Crystal, Space group, Case, Functional, Remark, Result
InFeIr2O7, No. 74, -, PBEsol+SOC, not the ground state, "density of states within about 0.4 eV of the Fermi level 0.622 states/eV per atom; largest spin moment on one atom 3.657 μB; largest orbital moment on one atom, in size 0.065 μB"
Nb2Fe, No. 139, "Vac_Fe× defect, supercell of 27 atoms", HISS, -, density of states within about 0.4 eV of the Fermi level 0.453 states/eV per atom; spin polarisation near the Fermi level 8.77 %; net spin moment of the cell 5.475 μB; largest spin moment on one atom 2.633 μB
Ru2Cl5I, No. 38, "Vac_Ru× defect, supercell of 32 atoms", BEEF-vdW, -, density of states within about 0.4 eV of the Fermi level 0.857 states/eV per atom
Ba5InSi2, I4/mcm, -, HSEsol, -, density of states within about 0.4 eV of the Fermi level 0.699 states/eV per atom